First-principles data

intermetallic Ti2Co2Cu (Immm), on the lattice of Ti2Co2Al; PET-OMat-S (machine-learned potential) (remark: without LO-TO splitting); top optical phonon 300 cm-1
intermetallic V2Fe (P-3m1), at 7.5 GPa; HSE06 (remark: without LO-TO splitting); top optical phonon 341 cm-1
RuIrGeSi (P4mm); GGA-PBEsol (remark: without LO-TO splitting); top optical phonon 395 cm-1
intermetallic Sc3Ni2Zn (P4/mmm), +2.4% biaxial strain in the (100) plane, other dimensions held; PET-OMat-S (machine-learned potential) (remark: without LO-TO splitting); top optical phonon 238 cm-1
CaBe2N2 (calcium beryllium nitride) (I4/mcm); r²SCAN (remark: without LO-TO splitting); top optical phonon 1099 cm-1
Nb6VPt (Pm-3); GGA-PBEsol (remark: without LO-TO splitting); top optical phonon 274 cm-1
YAgGe (yttrium silver germanide) (P63mc); MACE-MPA-0 (machine-learned potential) (remark: without LO-TO splitting); top optical phonon 192 cm-1
LiSeSbS (Pm); rev-vdW-DF2 (remark: without LO-TO splitting); top optical phonon 325 cm-1
wurtzite MgSe (P63mc), +2.4% biaxial strain in the (11-20) plane; r²SCAN (remark: without LO-TO splitting); top optical phonon 293 cm-1
intermetallic Gd2MnFe2 (Immm); GGA-PBEsol (remark: without LO-TO splitting); top optical phonon 229 cm-1
intermetallic Pt2AuCu3 (P4/mmm); LDA (remark: without LO-TO splitting); top optical phonon 230 cm-1
orthorhombic LaLuO3, +2% uniaxial strain along [100]; GGA-PBEsol (remark: without LO-TO splitting); top optical phonon 612 cm-1
Pb3SeTe2 (P-3m1); GGA-PBEsol (remark: without LO-TO splitting); top optical phonon 130 cm-1
ordered Cd0.75Zn0.25S0.75Te0.25 (Pm), -1% biaxial strain in the (010) plane; GGA-PBEsol (remark: without LO-TO splitting); top optical phonon 307 cm-1
ordered SrLuCuSe1.5S1.5 (Cm), +3% uniaxial strain along [010]; r²SCAN (remark: without LO-TO splitting); top optical phonon 288 cm-1
AgZn2Ga (R3m), +1.12% shear strain between [1-100] and [11-20]; r²SCAN (remark: without LO-TO splitting); top optical phonon 205 cm-1